Simulation summary

Q: What does PBE0-D3(BJ) give for the gas-phase reaction GeF(OH)3 → GeF(OH)2 + OH (remark: not checked against measurements)?
A: The bond dissociation enthalpy, ΔH_298 is 418.5 kJ/mol and the reaction entropy at a temperature of 298 K and a pressure of 1 bar is 149 J/(mol K).

Task: estimate the PBE0-D3(BJ) result for the gas-phase reaction WCl5(OMe2) → WCl5 + Me2O (remark: this method missed its lab check; spin-orbit coupling is treated only roughly).
Answer: bond dissociation enthalpy, ΔH_298 69.1 kJ/mol and reaction entropy at a temperature of 298 K and a pressure of 1 bar 153 J/(mol K)

Q: What does PBE0-D3(BJ) give for the gas-phase reaction SeHF → SeH + F?
A: The bond dissociation enthalpy, ΔH_298 is 315.4 kJ/mol and the reaction entropy at a temperature of 298 K and a pressure of 1 bar is 111 J/(mol K).

Task: estimate the PBE0-D3(BJ) result for the gas-phase reaction VCl3(NCO) → VCl3 + NCO (remark: not checked against measurements).
Answer: bond dissociation enthalpy, ΔH_298 308.2 kJ/mol and reaction entropy at a temperature of 298 K and a pressure of 1 bar 158 J/(mol K)

Task: estimate the ωB97M-V//PBE0-D3(BJ) result for the gas-phase reaction Zr(NH2)(OMe)3 → Zr(OMe)3 + NH2 (remark: not checked against measurements).
Answer: bond dissociation enthalpy, ΔH_298 407.6 kJ/mol, ΔG (298 K, 1 bar) 360 kJ/mol, ΔG (500 K, 1 bar) 327 kJ/mol and ΔG (700 K, 1 bar) 294 kJ/mol

Task: estimate the CCSD(T)//PBE0-D3(BJ) result for the gas-phase reaction Hf(nBu)Cl3 → HfCl3 + nBu (remark: not checked against measurements).
Answer: bond dissociation enthalpy, ΔH_298 307.5 kJ/mol

Task: estimate the CCSD(T)//PBE0-D3(BJ) result for the gas-phase reaction TaCl4(OH) → TaCl4 + OH (remark: not checked against measurements).
Answer: bond dissociation enthalpy, ΔH_298 423.2 kJ/mol

Q: What does ωB97M-V//PBE0-D3(BJ) give for the gas-phase reaction Si(NHtBu)(OMe)3 → Si(OMe)3 + NHtBu (remark: not checked against measurements)?
A: The bond dissociation enthalpy, ΔH_298 is 468.8 kJ/mol, the ΔG (298 K, 1 bar) is 408 kJ/mol, the ΔG (500 K, 1 bar) is 365 kJ/mol and the ΔG (700 K, 1 bar) is 322 kJ/mol.